DFT results

According to DFT (PBE), tetragonal Hf2Ni in I4/mcm has a density of states N(E) averaged over approximately EF ± 0.2 eV of 0.945 states/eV per atom.
According to DFT-LDA, cubic RuSi2 in Fm-3m (cell parameters taken from NiSi2) has a density of states N(E) averaged over approximately EF ± 0.2 eV of 0.601 states/eV per atom and an average Fermi velocity of 6.511 10⁵ m/s.